Simulation summary

With LAK on r2SCAN geometries, we obtain for an O atom (bonded to 2 Ga and 1 Zn; 3.60 Å from the defect) at interstitial H (charge -1; as a hydroxyl; nearest metals Zn at 2.4 Å, In at 2.6 Å, Ga at 2.6 Å, Ga at 2.6 Å and Zn at 2.7 Å) in amorphous In-Ga-Zn oxide (In:Ga:Zn = 1:3:6) (remark: such values missed their lab check; a learned potential made the glass; metals trap two of the electrons, and in HSE06 such forms are almost never as stable as charge +1) a nuclear quadrupole coupling constant C_Q of ¹⁷O of 4.89 MHz. With LAK on r2SCAN geometries, we obtain for an O atom (bonded to 3 In and 1 Ga; 3.96 Å from the defect) at interstitial H (charge -1; as H on metal; nearest metals In at 1.8 Å, In at 1.9 Å, Zn at 2.7 Å, Zn at 3.4 Å and In at 3.4 Å) in amorphous mixed oxide of indium, gallium and zinc in the atomic proportions 5:1:3 (remark: such values missed their lab check; a learned potential made the glass; usually not the lowest form at this charge; includes a lasting rearrangement of the glass) a nuclear quadrupole coupling constant C_Q of ¹⁷O of -3.04 MHz. With LAK on r2SCAN geometries, we obtain for an O atom (bonded to 3 Ga; 3.29 Å from the defect) at an O vacancy holding two H (charge +2; as one H on metal and a hydroxyl; the missing O was bonded to 2 Ga and 2 Zn; nearest metals Ga at 1.9 Å, Zn at 1.9 Å, Ga at 2.4 Å, Zn at 2.5 Å and Zn at 3.3 Å) in amorphous Ga-Zn oxide (Ga:Zn = 2:1) (remark: such values missed their lab check; a learned potential made the glass) a nuclear quadrupole coupling constant C_Q of ¹⁷O of 6.97 MHz. With HSE06 on r2SCAN geometries, we obtain for an O atom (bonded to 3 Ga; 2.34 Å from the defect) at interstitial H (charge -1; as a hydroxyl; nearest metals Ga at 2.3 Å, Ga at 2.7 Å, Ga at 2.7 Å, Ga at 2.7 Å and In at 2.8 Å) in a-In-Ga-O (cation ratio In:Ga = 1:5) (remark: such values missed their lab check; a learned potential made the glass; metals trap two of the electrons, and in HSE06 such forms are almost never as stable as charge +1; includes a lasting rearrangement of the glass) a nuclear quadrupole coupling constant C_Q of ¹⁷O of 5.77 MHz. Calculations on an O atom (bonded to 3 In at 2.06 to 2.13 Å) in a-In-Ga-O (cation ratio In:Ga = 3:1) (non-defective cell, melt-quench realization 6) with HSE06 on r2SCAN geometries (remark: such values missed their lab check; a learned potential made the glass) yield a nuclear quadrupole coupling constant C_Q of ¹⁷O of 4.83 MHz. With HSE06 on r2SCAN geometries, we obtain for an O atom (bonded to 1 In and 3 Zn; 2.74 Å from the defect) at interstitial H (charge -1; as H on metal; nearest metals Ga at 1.6 Å, In at 1.9 Å, Zn at 2.7 Å, Zn at 3.0 Å and Ga at 3.2 Å) in amorphous In-Ga-Zn oxide (In:Ga:Zn = 2:1:3) (remark: such values missed their lab check; a learned potential made the glass; usually not the lowest form at this charge) a nuclear quadrupole coupling constant C_Q of ¹⁷O of 2.25 MHz. With HSE06 on r2SCAN geometries, we obtain for an O atom (bonded to 2 In and 2 Ga; 3.32 Å from the defect) at an O vacancy (charge +2; the missing O was bonded to 2 In and 2 Ga; nearest metals In at 1.8 Å, Ga at 2.1 Å, In at 2.2 Å, Ga at 2.6 Å and Ga at 3.4 Å) in a-In-Ga-O (cation ratio In:Ga = 2:1) (remark: such values missed their lab check; a learned potential made the glass; includes a lasting rearrangement of the glass) a nuclear quadrupole coupling constant C_Q of ¹⁷O of 1.60 MHz. With r2SCAN, we obtain for an O atom (bonded to 2 In and 2 Zn at 1.97 to 2.17 Å) in amorphous mixed oxide of indium, gallium and zinc in the atomic proportions 1:1:2 (non-defective cell, melt-quench realization 7) (remark: such values missed their lab check; a learned potential made the glass; the sign means little, as η is near 1) a nuclear quadrupole coupling constant C_Q of ¹⁷O of -1.54 MHz and a ηQ of 0.91. With LAK on r2SCAN geometries, we obtain for an O atom (bonded to 4 In; 3.91 Å from the defect) at interstitial H (charge +1; as a hydroxyl; nearest metals In at 2.4 Å, In at 2.4 Å, In at 2.5 Å, In at 2.7 Å and In at 3.5 Å) in amorphous In2O3 (remark: such values missed their lab check; a learned potential made the glass; the structure isn't a minimum in HSE06) a nuclear quadrupole coupling constant C_Q of ¹⁷O of -1.38 MHz. Calculations on an O atom (bonded to 1 In and 2 Ga; 2.67 Å from the defect) at an O vacancy with one H 2.1 Å away (charge -1; as H on metal; the missing O was bonded to 2 In and 1 Ga; the metals nearest to the vacant site are Ga at 1.6 Å, In at 2.0 Å, In at 2.2 Å, In at 3.7 Å and Ga at 3.7 Å) in a-In-Ga-O (cation ratio In:Ga = 1:1) with HSE06 on r2SCAN geometries (remark: such values missed their lab check; a learned potential made the glass; it may ionize in a larger cell; metals trap two of the electrons, and in HSE06 such forms are almost never as stable as charge +1) yield a nuclear quadrupole coupling constant C_Q of ¹⁷O of 4.96 MHz. With r2SCAN, we obtain for an O atom (bonded to 2 In and 2 Zn; 3.53 Å from the defect) at interstitial H (charge +1; as a hydroxyl; nearest metals In at 2.6 Å, In at 2.6 Å, In at 2.7 Å, Zn at 2.8 Å and Zn at 2.9 Å) in a-In-Zn-O (cation ratio In:Zn = 2:1) (remark: such values missed their lab check; a learned potential made the glass) a nuclear quadrupole coupling constant C_Q of ¹⁷O of -2.58 MHz and a ηQ of 0.84. With HSE06 on r2SCAN geometries, we obtain for an O atom (neighbours Ga at 1.82 Å (which has 4 O), Ga at 1.89 Å (4 O), Ga at 1.91 Å (4 O); 2.5 Å from the defect) at an O vacancy (charge +2; the missing O was bonded to 2 Ga and 2 Zn; nearest metals Zn at 2.1 Å, Ga at 2.2 Å, Ga at 2.5 Å, Zn at 2.6 Å and Zn at 3.1 Å) in amorphous Ga-Zn oxide (Ga:Zn = 1:2) (remark: such values missed their lab check; a learned potential made the glass; includes a lasting rearrangement of the glass) a nuclear quadrupole coupling constant C_Q of ¹⁷O of 6.56 MHz and a ηQ of 0.23. Calculations on an O atom (bonded to 1 Ga and 3 Zn; 2.89 Å from the defect) at interstitial H (charge -1; as a hydroxyl; nearest metals Zn at 2.5 Å, Zn at 2.7 Å, Zn at 2.8 Å, Zn at 2.8 Å and Ga at 3.0 Å) in amorphous mixed oxide of indium, gallium and zinc in the atomic proportions 1:1:4 with HSE06 on r2SCAN geometries (remark: such values missed their lab check; a learned potential made the glass; metals trap two of the electrons, and in HSE06 such forms are almost never as stable as charge +1) yield a nuclear quadrupole coupling constant C_Q of ¹⁷O of -2.48 MHz. With r2SCAN, we obtain for an O atom (bonded to 3 Ga; 3.43 Å from the defect) at interstitial H (charge -1; as a hydroxyl; nearest metals Zn at 2.5 Å, Ga at 2.5 Å, Ga at 2.5 Å, Ga at 2.6 Å and Ga at 2.8 Å) in a-Ga-Zn-O (cation ratio Ga:Zn = 5:1) (remark: such values missed their lab check; a learned potential made the glass; metals trap two of the electrons; includes a lasting rearrangement of the glass) a nuclear quadrupole coupling constant C_Q of ¹⁷O of 4.73 MHz and a ηQ of 0.46. With r2SCAN, we obtain for an O atom (bonded to 3 In and 1 Zn; 2.74 Å from the defect) at an O vacancy (charge 0; the missing O was bonded to 2 In, 1 Ga and 1 Zn; nearest metals Ga at 1.4 Å, In at 2.0 Å, In at 2.2 Å, Zn at 2.6 Å and Ga at 3.2 Å) in amorphous mixed oxide of indium, gallium and zinc in the atomic proportions 3:1:1 (remark: such values missed their lab check; a learned potential made the glass; it may ionize in a larger cell) a nuclear quadrupole coupling constant C_Q of ¹⁷O of 3.02 MHz and a ηQ of 0.56. Calculations on an O atom (bonded to 2 Ga and 1 Zn; 2.86 Å from the defect) at an O vacancy (charge +2; the missing O was bonded to 2 In and 1 Ga; nearest metals Ga at 2.1 Å, In at 2.3 Å, In at 3.2 Å, In at 3.2 Å and Zn at 4.0 Å) in amorphous InGaZnO4 of low density (4.75 g/cm³) with LAK on r2SCAN geometries (remark: such values missed their lab check; a learned potential made the glass; includes a lasting rearrangement of the glass) yield a nuclear quadrupole coupling constant C_Q of ¹⁷O of 4.73 MHz. Calculations on an O atom (bonded to 3 Ga; to 4 Ga without the defect; 2.30 Å from the defect) at an O vacancy holding one H (charge +1; as H on metal; the missing O was bonded to 3 Ga; nearest metals Ga at 1.9 Å, Ga at 2.1 Å, Ga at 2.1 Å, Ga at 3.0 Å and Ga at 3.2 Å) in non-crystalline Ga₂O₃ with HSE06 on r2SCAN geometries (remark: such values missed their lab check; a learned potential made the glass) yield a nuclear quadrupole coupling constant C_Q of ¹⁷O of 4.60 MHz. Calculations on an O atom (bonded to 2 In and 1 Ga at 1.82 to 2.36 Å) in amorphous mixed oxide of indium, gallium and zinc in the atomic proportions 3:2:1 (non-defective cell, melt-quench realization 7) with r2SCAN (remark: such values missed their lab check; a learned potential made the glass) yield a nuclear quadrupole coupling constant C_Q of ¹⁷O of 5.93 MHz and a ηQ of 0.65. With r2SCAN, we obtain for an O atom (bonded to 1 Ga and 3 Zn; 2.97 Å from the defect) at interstitial H (charge -1; as H on metal; nearest metals Zn at 1.6 Å, Zn at 1.8 Å, Ga at 2.8 Å, Zn at 2.9 Å and Zn at 2.9 Å) in amorphous Ga-Zn oxide (Ga:Zn = 1:1) (remark: such values missed their lab check; a learned potential made the glass; usually not the lowest form at this charge) a nuclear quadrupole coupling constant C_Q of ¹⁷O of -2.95 MHz and a ηQ of 0.53. Calculations on an O atom (bonded to 3 In and 1 Zn at 2.04 to 2.34 Å) in a-In-Zn-O (cation ratio In:Zn = 5:1) (non-defective cell, melt-quench realization 5) with HSE06 on r2SCAN geometries (remark: such values missed their lab check; a learned potential made the glass; the sign means little, as η is near 1) yield a nuclear quadrupole coupling constant C_Q of ¹⁷O of 2.68 MHz. Calculations on an O atom (bonded to 1 In, 1 Ga and 2 Zn; 2.40 Å from the defect) at an O vacancy holding one H (charge -1; as H on metal; the missing O was bonded to 1 Ga and 2 Zn; nearest metals Zn at 1.6 Å, Ga at 1.6 Å, Zn at 2.6 Å, Zn at 2.7 Å and Zn at 3.4 Å) in amorphous mixed oxide of indium, gallium and zinc in the atomic proportions 2:1:1 with LAK on r2SCAN geometries (remark: such values missed their lab check; a learned potential made the glass; it may ionize in a larger cell; metals trap two of the electrons, and in HSE06 such forms are almost never as stable as charge +1) yield a nuclear quadrupole coupling constant C_Q of ¹⁷O of -2.61 MHz. With HSE06 on r2SCAN geometries, we obtain for an O atom (bonded to 4 Zn; 2.96 Å from the defect) at an O vacancy holding one H (charge +1; as H on metal; the missing O was bonded to 2 In and 1 Zn; nearest metals Zn at 2.0 Å, In at 2.1 Å, In at 2.5 Å, Zn at 2.8 Å and Zn at 3.2 Å) in a-In-Zn-O (cation ratio In:Zn = 1:5) (remark: such values missed their lab check; a learned potential made the glass) a nuclear quadrupole coupling constant C_Q of ¹⁷O of -2.55 MHz. Calculations on an O atom (bonded to 2 In and 2 Zn; 3.11 Å from the defect) at an O vacancy (charge 0; the missing O was bonded to 2 In and 2 Zn; nearest metals In at 1.8 Å, In at 1.9 Å, Zn at 2.0 Å, Zn at 2.6 Å and Ga at 3.7 Å) in amorphous mixed oxide of indium, gallium and zinc in the atomic proportions 5:1:6 with r2SCAN (remark: such values missed their lab check; a learned potential made the glass) yield a nuclear quadrupole coupling constant C_Q of ¹⁷O of 2.20 MHz and a ηQ of 0.26. With r2SCAN, we obtain for an O atom (bonded to 4 Zn; 3.17 Å from the defect) at an O vacancy holding one H (charge +1; as H on metal; the missing O was bonded to 4 Zn; nearest metals Zn at 1.6 Å, Zn at 2.0 Å, Zn at 2.1 Å, Zn at 2.9 Å and Zn at 3.5 Å) in a-Ga-Zn-O (cation ratio Ga:Zn = 1:5) (remark: such values missed their lab check; a learned potential made the glass) a nuclear quadrupole coupling constant C_Q of ¹⁷O of -2.78 MHz and a ηQ of 0.37.